First-principles data

With DFT-r2SCAN, we obtain for INbSe(110) in #216 (d_slab = 9.4 Å) a mean distance to the nearest neighbour of 2.641 Å, a distance between the film's outermost nuclei of 8.113 Å and a shortest distance between two atoms of 2.433 Å.

With DFT-r2SCAN, we obtain for the (11-20) surface of NbAuAl in P-6m2 (10.9 Å film) a mean distance to the nearest neighbour of 2.646 Å, a distance between the film's outermost nuclei of 8.985 Å and a shortest distance between two atoms of 2.471 Å.